Computed values

Within r2SCAN, a Si dangling bond (backed by three Si) near the interface of SiO2 on Si(001) (model 3) (0.8 Å into the Si from interface 2, total charge +1, reaction: Si-H + H in a bond of the channel → bare Si + H2) (remark: one path at one site in one model; the H2 is bound to the site; the same calculation in HSE06 missed its lab check) is found to have an E(TS) w.r.t. isolated neutral DB + gas-phase H₂ + hole at E_VBM(Si) of 0.75 eV and an E_final − [E(isolated DB⁰) + E(H₂, gas) + E(h⁺ at Si VBM)] of 0.43 eV.